Task: estimate the r2SCAN result for BaIrIn$_2$ in Cmcm, #63.
Answer: percentage lattice strain Δa/a at 1% volume dilatation 0.14, Δb/b (%) per 1% ΔV/V 0.72 and per cent change in c-axis length for a unit-cell volume change of 1 per cent 0.14

Q: What does r2SCAN give for Cu3Nb2O8 in P-1?
A: The percentage lattice strain Δa/a at 1% volume dilatation is 0.22, the Δb/b (%) per 1% ΔV/V is 0.07 and the per cent change in c-axis length for a unit-cell volume change of 1 per cent is 0.50.